Within HSE06, the (110) surface of Ba2InGaO5 in Imma (ending in half a plane of InO over Ba, from the bulk band edges) is found to have an ionisation energy of 4.68 eV.
The (100) surface of SmCoO3 in Pnma (ending in 2 O over Sm, from the bulk band edges) was studied in r2SCAN+U (remark: 4f levels left out), where its ionisation energy equals 6.61 eV.
Within HSE06, a (100)-oriented surface of Ga2AlSb3 in I-4m2, no. 119 (top layer Ga2AlSb3, then Ga2AlSb3, from the bulk band edges) is found to have an ionisation energy of 4.93 eV.
A (010)-oriented surface of TaSbO4 in Pnna, no. 52 (top layer half a layer of Sb, then O, from the bulk band edges) was studied in HSE06, where its ionisation energy equals 5.94 eV.
A (001)-oriented surface of BaRuO4 in P21/c, no. 14 (top layer half a layer of O, then Ba, from the bulk band edges) was studied in HSE06, where its ionisation energy equals 6.54 eV.
A (001)-oriented surface of Nd3ReO7 in Cmcm, no. 63 (top layer half a layer of NdRe, then 2 O, from the bulk band edges) was studied in r2SCAN (remark: 4f levels left out), where its ionisation energy equals 3.72 eV.
Within r2SCAN, a (110)-oriented surface of Ag2CdSiTeS3 in Cm, no. 8 (top layer half a layer of Cd, then Te, from the bulk band edges) is found to have an ionisation energy of 4.93 eV.
A (001)-oriented surface of copper selenate (CuSeO4) in P21/m, no. 11 (top layer O (out of SeO), then Se (out of SeO) and 2 O, from the bulk band edges) was studied in HSE06, where its ionisation energy equals 10.66 eV.
Within HSE06, the (011) surface of C10H8CoN6O4S2 in P-1 (ending in half a plane of S over half a plane of CN, half a plane of Co, half a plane of CN, half a plane of S and HO, from the bulk band edges) is found to have an ionisation energy of 6.15 eV.
A (111)-oriented surface of cubic double perovskite Ba2CaMoO6 (top layer half a layer of Ca, then Ba, from the bulk band edges) was studied in r2SCAN, where its ionisation energy equals 3.32 eV.
A (01-12)-oriented surface of NASICON-type MnTi4(PO4)6 (top layer P, then 2 O, from the bulk band edges) was studied in HSE06, where its ionisation energy equals 10.37 eV.
A (11-20)-oriented surface of Ba3Y(BO3)3 in R-3, no. 148 (top layer BaO, then Ba, from the bulk band edges) was studied in HSE06, where its ionisation energy equals 5.07 eV.